Mg-Cu-Ga compound Mg$_{4}$CuGa$_{5}$ (I4, tetragonal) | DFT-r2SCAN | E$_{form}$ -0.08 eV atom⁻¹
CrTiO$_{4}$ (chromium titanium oxide) (P2/c, monoclinic) | r2SCAN+U | E$_{form}$ -2.62 eV atom⁻¹